P4mm KNbO₃(001) slab between two LaO-terminated LaNiO₃(001) electrodes held at the same potential, 17 cation planes thick, ending in NbO2, cubic perovskite LaNiO3 strained to fit the film, started as one domain, polarity named as it started, planes counted from the interface that the polarization points away from
functional: r2SCAN+rVV10
remark: not checked against measurements; the film split into two opposed domains, so its polarization and field are only means
out-of-plane polar cation–anion displacement in cation layer 7: 0.11 angstrom
out-of-plane polar cation–anion displacement in cation layer 8: 0.06 angstrom
out-of-plane polar cation–anion displacement in cation layer 9: 0.08 angstrom
out-of-plane polar cation–anion displacement in cation layer 10: 0.04 angstrom
out-of-plane polar cation–anion displacement in cation layer 11: 0.02 angstrom
out-of-plane polar cation–anion displacement in cation layer 12: 0.00 angstrom

shorted capacitor of (0001)-oriented wurtzite-type GaN with (001)-oriented, SrO-terminated SrVO₃ electrodes, 8 cation planes thick, cubic perovskite SrVO3 strained to fit the film, abrupt single-domain model, planes counted from the interface that the polarization points away from
functional: r2SCAN+rVV10
remark: not checked against measurements; an electrode reconstructed
out-of-plane polar cation–anion displacement in cation layer 7: 0.59 angstrom
out-of-plane polar cation–anion displacement in cation layer 8: 0.57 angstrom

a shorted capacitor of wurtzite AlN (0001) between Al(111) electrodes, 8 cation planes thick, fcc Al strained to fit the film, abrupt single-domain model, polarized from bottom to top, with one N vacancy in the layer of cation plane 7 from the bottom, one per 58 Å², neutral cell, planes counted from the interface that the polarization points away from
functional: r2SCAN+rVV10
remark: not checked against measurements; an electrode reconstructed
out-of-plane polar cation–anion displacement in cation layer 7: 0.63 angstrom
out-of-plane polar cation–anion displacement in cation layer 8: 0.68 angstrom

a shorted capacitor of wurtzite Al0.67Sc0.33N (0001) between Mo(110) electrodes, 8 cation planes thick, ordered alloy with zigzag chains of the rarer cation, bcc Mo strained to fit the film, single domain, with Ti in place of the metal of the electrode's first plane at its top interface, polarized toward the top interface, planes counted from the interface that the polarization points away from
functional: r2SCAN+rVV10
remark: not checked against measurements; an interface reacted
out-of-plane polar cation–anion displacement in cation layer 7: 0.50 angstrom
out-of-plane polar cation–anion displacement in cation layer 8: -0.10 angstrom